First-principles data

A Mn–S defect pair (Mn(Ga)–S(N)) in wurtzite gallium nitride (P6₃mc) (charge +1, spin 2, about Cs symmetry, nucleus: Ga with 4 N at 1.93 to 1.96 Å, 3.28 Å from the atom with the most spin, mean of 2 alike) was studied in r²SCAN on HSE06 geometries (remark: the isotropic part lacks core polarization; in a test radical the isotropic part was over 25% off the all-electron value), where its Fermi contact term for ⁶⁹Ga equals 20.4 MHz and its ⁶⁹Ga anisotropic hyperfine parameter b (A∥ = a + 2b) equals 1.18 MHz.